1. film of TlBr (110) on BaSnO3 (100), fit 3: r2SCAN+rVV10 ideal work of separation (W_sep) 0.600 J/m^2, shortest interatomic distance across the interface 2.68 Å, interface dipole (ID) 0.202 eV
2. film of InSbS3 (001) on TiO2 (100) (P42/mnm): r2SCAN+rVV10 ideal work of separation (W_sep) 0.199 J/m^2, shortest interatomic distance across the interface 2.94 Å, interface dipole (ID) -0.315 eV